vacuum-separated Hf0.5Zr0.5O2 (011) slab containing 8 cation planes and constructed from the non-centrosymmetric orthorhombic structure (space group Pca2_1), polar axis c, Hf and Zr in alternate planes, with 1 × (O replaced by 2 Cl) on each face per 37 Å² cell, faces named by its polarization as cut by one-shot HSE06 on r2SCAN+rVV10 orbitals and geometries (remark: not checked against measurements) → E_rel of the parent crystal (reference: bulk monoclinic P21/c) 66.1 meV per cation
a free-standing (111) film of 2 cation layers cut from polar orthorhombic (Pca21) ZrO2, polar axis c, in-plane lattice relaxed, with areas as cut, bare, faces named by its polarization as cut by r2SCAN on r2SCAN+rVV10 geometries (remark: not checked against measurements) → E_rel of the parent crystal (reference: bulk monoclinic P21/c) 50.0 meV per cation
slab model of the tetragonal HfO2 (100) surface (P42/nmc, free-standing, 8 cation layers), indexed on a 3.6 × 3.6 × 5.2 Å cell, with 5 H2O taken up on each face per 37 Å² cell by PBEsol on r2SCAN+rVV10 geometries (remark: not checked against measurements) → E_rel of the parent crystal (reference: bulk monoclinic P21/c) 134.8 meV per cation